Simulation summary

compound	space group	case	functional	result
cubic boron arsenide	F-43m, #216	+3% strain along [001], no Poisson relaxation	PET-MAD-S 1.6 (machine-learned potential)	energy relative to the unstrained cell 9.740 meV/atom; uniaxial stress, positive in tension 7.409 GPa
Cu2MoWTa4	Amm2, #38	-	DFT (PBEsol)	density of states within about 0.2 eV of the Fermi level 0.751 states/eV per atom; shear modulus (Hill average) 76.81 GPa; Young's modulus (Hill average) 206.5 GPa; Poisson's ratio (Hill average) 0.344; longitudinal speed of sound in a polycrystal 4.643 km/s; transverse speed of sound in a polycrystal 2.261 km/s
PbBi3Zr4La4	I4mm, #107	-	r2SCAN meta-GGA	density 8.180 g/cm³; mean distance to the nearest neighbour 3.194 Å; lattice constant a 6.385 Å; lattice constant c 17.48 Å; mean distance from Bi to its 9 nearest neighbours 3.257 Å; mean distance from Pb to its 9 nearest neighbours 3.249 Å
YSmO2Br2	Imma, #74	biaxially strained by +1% in the (001) plane	rVV10	volume 20.8 Å³/atom